aqueous conversion of [Hf(H3SiO4)(OH)2(H2O)3]⁺ (distorted octahedral, singlet, ligand bound by 1 O, protonated at O ×3) to [Hf(H3SiO4)(OH)2(H2O)4]⁺ (pentagonal bipyramidal, singlet, ligand bound by 1 O, protonated at O ×3), balanced by liquid water; ligand, in any protonation state: silicate by ωB97M-V/SMD//B3LYP-D4 with no outer waters (remark: not checked against measurements) -> standard Gibbs energy change at 25 °C 18.7 kJ/mol
aqueous conversion of [In(C3H4N2)2(OH)(H2O)3]²⁺ (octahedral, singlet, ligand bound by 2 ring N, protonated at ring N ×2) to [In(C3H4N2)2(OH)(H2O)4]²⁺ (pentagonal bipyramidal, singlet, ligand bound by 2 ring N, protonated at ring N ×2), balanced by liquid water; ligand, in any protonation state: pyrazole by ωB97M-V/SMD//B3LYP-D4 with 12 explicit outer waters and a learned potential's vibrations (remark: not checked against measurements; unsure by about 10 kJ/mol) -> standard Gibbs energy change at 25 °C 24.0 kJ/mol
aqueous conversion of [B(H3SiO4)2(OH)] (trigonal planar, singlet, ligand bound by 2 O, protonated at O ×6) to [B(H3SiO4)2(OH)(H2O)] (tetrahedral, singlet, ligand bound by 2 O, protonated at O ×6), balanced by liquid water; ligand, in any protonation state: silicate by LC-ωPBE-D3(BJ)/SMD//B3LYP-D4 with no outer waters (remark: not checked against measurements) -> standard Gibbs energy change at 25 °C 25.3 kJ/mol
aqueous conversion of [Sr(C3H2O4)(H2O)7] (square antiprismatic, singlet, ligand bound by 1 carboxyl O) to [Sr(C3H2O4)(H2O)6] (capped trigonal prismatic, singlet, ligand bound by 1 carboxyl O), balanced by liquid water; ligand, in any protonation state: malonate by r2SCAN-D4/SMD//B3LYP-D4 with no outer waters (remark: not checked against measurements) -> standard Gibbs energy change at 25 °C 6.2 kJ/mol